First-principles data

formula	space group	case	method	remark	result
triclinic In<sub>2</sub>Ga<sub>5</sub>GeP<sub>2</sub>Sb<sub>6</sub>	No. 1	close pair	r2SCAN+SOC	doubtful: it includes the strain energy of another functional's geometry	pairwise interaction energy ΔE<sub>int</sub> (positive = repulsive) -0.188 eV
monoclinic MgZn<sub>2</sub>	No. 15	-	DFT (PBEsol)	-	near-Fermi-level density of states (DOS, window half-width ≈ 0.2 eV) 0.256 states/eV per atom
trigonal Fe<sub>2</sub>Co<sub>3</sub>Pd<sub>3</sub>(11-20) surface	No. 156	6.6 Å film	HSE06 hybrid DFT	-	E<sub>vac</sub> − E<sub>F</sub> 4.2 eV
tetragonal Be<sub>3</sub>ZnO<sub>4</sub>	No. 121	-	HSE06 hybrid DFT	-	calculated bandgap energy 6.4 eV